Computed values

| compound | symmetry | system | expt. | theory | remark | result |
|---|---|---|---|---|---|---|
| Ag$_2$LiPSe$_4$ | I$\bar{4}$, no. 82 | - | - | evGW0@r2SCAN | - | calculated smallest direct gap 2.348 eV |
| ordered In$_{0.875}$Ga$_{0.125}$Se$_{0.5}$S$_{0.5}$ | P3m1, no. 156 | +1.5% uniaxial deformation along [0001], cell otherwise fixed | - | HSE06+D3 | - | calculated smallest direct gap 1.539 eV |
| Al$_3$Ga$_4$N$_2$As$_5$ | Imm2, no. 44 | - | - | r2SCAN | - | calculated smallest direct gap 0.225 eV |
| BiTe$_2$Br$_4$ | P$\bar{1}$, no. 2 | - | - | HSE06+D3 | - | calculated smallest direct gap 1.687 eV |
| ordered Ga$_{0.4}$Al$_{0.6}$As$_{0.8}$Sb$_{0.2}$ | Imm2, no. 44 | - | - | revPBE0 | - | calculated smallest direct gap 2.278 eV |
| ditellurium iodide | C2/m, no. 12 | - | - | rev-vdW-DF2 | doubtful: the gap is so narrow that the bands may be crossed or inverted | calculated smallest direct gap 0.504 eV |
| CTe2 | P42/mnm | - | - | GW (G0W0@r2SCAN) | - | calculated smallest direct gap 2.820 eV |
| monoclinic barium bismuth oxide | C2/m, no. 12 | under 12 GPa | - | HSE06 | - | calculated smallest direct gap 2.155 eV |
| gallium orthotantalate | P1, no. 1 | - | - | vdW-DF-C09 | - | calculated smallest direct gap 2.851 eV |
| HgRb$_2$Se$_2$ | C2/m, no. 12 | - | - | r2SCAN0 | - | calculated smallest direct gap 3.250 eV |
| CoCaNaH$_6$ | F$\bar{4}$3m, no. 216 | - | - | PBEsol | - | calculated smallest direct gap 1.851 eV |
| C$_{10}$H$_{12}$N$_4$O$_5$Te | P1, no. 1 | - | - | PBEsol+D3 | - | calculated smallest direct gap 2.900 eV |
| C$_{26}$H$_{34}$N$_4$ | P$\bar{1}$, no. 2 | under 2 GPa | - | HSE06+D3 | - | calculated smallest direct gap 2.245 eV; hole mass (harmonic mean over directions) 1.265 m_e |
| ScSbSe3 | P21/m | - | - | LAK | - | calculated smallest direct gap 1.164 eV |
| Bi$_2$Si$_2$O$_7$ | C2/m, no. 12 | biaxially strained by -0.5% in the (001) plane | - | HSE06 | - | calculated smallest direct gap 3.627 eV; hole mass (harmonic mean over directions) 0.868 m_e; energy relative to the unstrained cell 0.465 meV/atom; mean in-plane stress, positive in tension -0.857 GPa |
| Mg3CdTi4N8 | P1 | - | - | vdW-DF2 | - | calculated smallest direct gap 2.526 eV |
| BeHg$_2$PbTe$_4$ | R3m, no. 160 | - | - | PBEsol | doubtful: the gap is so narrow that the bands may be crossed or inverted | calculated smallest direct gap 0.311 eV |
| SAsF$_3$ | Pnma, no. 62 | - | - | MGGAC | - | calculated smallest direct gap 3.326 eV |
| CeCs$_2$I$_6$ | Fm$\bar{3}$m, no. 225 | - | - | HSE06 | - | calculated smallest direct gap 1.905 eV |
| HfFr$_2$Cl$_6$ | P$\bar{3}$m1, no. 164 | - | - | HSE06 | - | calculated smallest direct gap 5.641 eV |
| selenium monoxide | Ama2, no. 40 | - | - | LDA | - | calculated smallest direct gap 0.569 eV |
| HfSi$_5$N$_8$ | I$\bar{4}$, no. 82 | - | - | evGW0@r2SCAN | - | calculated smallest direct gap 5.109 eV |
| Sn$_2$SiSSe$_5$ | P3m1, no. 156 | - | - | HISS | - | calculated smallest direct gap 1.597 eV; hole mass (harmonic mean over directions) 0.503 m_e |
| AgS2TaO7 | Cmcm | - | - | vdW-DF2 | - | calculated smallest direct gap 2.387 eV |
| Al4As3Sb | R3m | +2% uniaxial strain along [0001] | - | HSE06 | - | calculated smallest direct gap 1.363 eV; hole mass (harmonic mean over directions) 0.267 m_e; energy relative to the unstrained cell 3.802 meV/atom; uniaxial stress, positive in tension 2.522 GPa |
| SiSn | P-3m1 | +1% uniaxial strain along [11-20] | - | PBEsol | doubtful: the gap is so narrow that the bands may be crossed or inverted | calculated smallest direct gap 0.072 eV |
| SnHf$_4$S$_7$Se$_3$ | P3m1, no. 156 | +0.8% uniaxial strain parallel to [11$\bar{2}$0] | - | HSE06+D3 | - | calculated smallest direct gap 2.123 eV; energy relative to the unstrained cell 0.556 meV/atom; uniaxial stress, positive in tension 1.031 GPa |
| Ca4H6BrCl | C2/m | -3% uniaxial strain along [010] | - | B3PW91 | - | calculated smallest direct gap 3.238 eV |
| platinous sulfide | P4$_2$/m, no. 84 | biaxially strained by +1% in the (100) plane | unstrained PtS (P42/mmc): band gap 0.64 eV (thermal gap) | HSE06 | - | calculated smallest direct gap 1.243 eV; energy relative to the unstrained cell 2.843 meV/atom; mean in-plane stress, positive in tension 2.378 GPa |
| GeBi2Te4 | I-4m2 | - | GeBi2Te4 (R-3m): band gap 0.18 eV | HSE06 | - | calculated smallest direct gap 0.207 eV |
| TiLiNaF$_6$ | P312, no. 149 | - | - | LDA | - | calculated smallest direct gap 4.934 eV |
| Cd2Be4Se3S3 | P1 | - | - | mBJ | - | calculated smallest direct gap 3.643 eV |